First-principles data

Crystal	Case	Method	Remark	Dopant scattering potential for electrons (rms matrix element times cell volume, between states 0.86 Å⁻¹ apart and 1.91 eV from the band edge) [eV Å³]
α-Ga2O3 (R-3c) with Hf on 6.25% of the Ga sites (2.6×10²¹ cm⁻³)	periodic array of neutral dopants, at the undoped r2SCAN lattice, no spin-orbit coupling	r2SCAN meta-GGA	not checked against measurements	20